DFT results

Formula, Theory, Remark, Result
AlH2 on Al/Sc-terminated Al3Sc(111), rev-vdW-DF2, "some starts fell apart, so it may be short-lived", shortest bond from adsorbate Al to surface Al 2.70 Å; shortest bond from adsorbate Al to surface Sc 2.71 Å; shortest bond from adsorbate H to surface Sc 2.03 Å; longest Al-H bond length within the adsorbate 1.68 Å
Al(CH3CH(CH2)CH3)2(EtCp) adsorbed on Al-terminated RuAl(100), rev-vdW-DF2, -, shortest bond from adsorbate Al to surface Al 2.52 Å; shortest bond from adsorbate Al to surface Ru 2.71 Å; shortest bond from adsorbate C to surface Al 2.08 Å; longest Al-C bond length within the adsorbate 2.43 Å; longest C-C bond length within the adsorbate 1.58 Å
Al(CH3)I adsorbed on θ-CuAl2(001) with Al termination, rev-vdW-DF2, -, shortest bond from adsorbate Al to surface Al 2.60 Å; shortest bond from adsorbate I to surface Al 2.80 Å; Al-C bond length within the adsorbate 1.97 Å; C-H bond length within the adsorbate 1.10 Å; Al-I bond length within the adsorbate 2.72 Å